First-principles data

vdW-DF predicts that Mo$_2$WRu$_3$Ni$_6$ [C2/m] (remark: doubtful: it includes the strain energy of another functional's geometry) has an energy of mixing ΔE$_{mix}$ (reference states: WRuNi$_2$ and MoRuNi$_2$, both in space group P4/mmm) of -0.335 meV/atom.